First-principles data

crystal  space group  system  functional  remark  ⁶⁷Zn A-tensor principal value closest to zero [MHz]  zinc-67 hyperfine interaction along the principal axis of intermediate coupling strength [MHz]  principal component of A(⁶⁷Zn) with the largest absolute value [MHz]
wurtzite ZnO  P63mc  Si on Zn's site next to a vacancy of Zn, charge +1, spin 1/2, about C1 symmetry, nucleus: Zn with 4 O at 1.94 to 2.00 Å, 2.0 Å from the atom with the most spin, the higher in isotropic coupling's size of 2 such  HSE06 hybrid DFT  the isotropic part lacks core polarization  -16.9  -17.7  -22.8